Calculated properties

Calculations on O at the Cu(111)/Ru(0001) coincidence interface (area per solute 0.72 nm², surface cell ratio 13:12, relative rotation 16.1°, residual Ru strain -2.7% / -2.7%) with RPBE (remark: the same calculation in r2SCAN missed its lab check; an idealized interface, with no sites tried inside the Ru; the conductor would break within itself first) yield a solute-induced change in the work of separation per solute atom in the Rice-Wang model, solute on the Cu side after fracture (negative = embrittling) of -0.96 eV.